## Mg3WN4 (space group Pmn21), (010) surface
r²SCAN results
surface energy: 1.23 J/m2

## Ga2Sm (space group P6/mmm, no. 191), (11-22) face
r²SCAN results
surface energy: 1.26 J/m2

## LiFe3Ni12 (space group Im-3m), (111) surface
r²SCAN results
surface energy: 2.22 J/m2

## Ba2CaO6Te (space group Fm-3m, no. 225), (210) face
r²SCAN results
surface energy: 1.27 J/m2

## SrMg2Bi2 (space group P-3m1), (0001) surface
r²SCAN results
surface energy: 0.53 J/m2

## Ge2Li4N6Sr3 (space group C2/m, no. 12), (001) face
r²SCAN results
surface energy: 1.00 J/m2

## Co7Zn (space group P-6m2, no. 187), (0001) face
r²SCAN results
surface energy: 2.07 J/m2

## PtO (space group P42/mmc), (210) surface
r2SCAN+rVV10 results
surface energy: 1.43 J/m2

## Be2Te3Zn (space group Imm2, no. 44), (100) face
r²SCAN results
surface energy: 0.39 J/m2

## Cl2Hg3Se2 (space group I213, no. 199), (301) face
r2SCAN+rVV10 results
surface energy: 0.44 J/m2

## Bi2CaRh (space group P4/nmm, no. 129), (001) face
r²SCAN results
surface energy: 0.59 J/m2

## CaO3Sn (space group Pnma, no. 62), (101) face
r²SCAN results
surface energy: 1.44 J/m2

## ThCo2Sn2 (space group P4/nmm), (001) surface
r²SCAN results
surface energy: 1.20 J/m2

## Ca2O4Pb (space group Pbam, no. 55), (011) face
r2SCAN+rVV10 results
surface energy: 1.42 J/m2

## FeB-type SiTh, (001) face
GGA-PBEsol results
surface energy: 1.32 J/m2

## AsBrLi6O5 (space group F-43m, no. 216), (111) face
r²SCAN results
remark: may be polar
surface energy: 0.87 J/m2